{"compound": "Cd₂Zn₈Te₅SSe₄", "space_group": "Pm", "method": "DFT (PBEsol)", "remark": "doubtful: it includes the strain energy of another functional's geometry", "energy of mixing from CdZn4S3Se2 and CdZn4Te3Se2 in the Cm structure [meV/atom]": -0.400}
{"compound": "Cd₂Zn₈TeS₅Se₄", "space_group": "Pm", "method": "DFT (r2SCAN)", "remark": "doubtful: it includes the strain energy of another functional's geometry", "energy of mixing from CdZn4S3Se2 and CdZn4Te3Se2 in the Cm structure [meV/atom]": 1.357}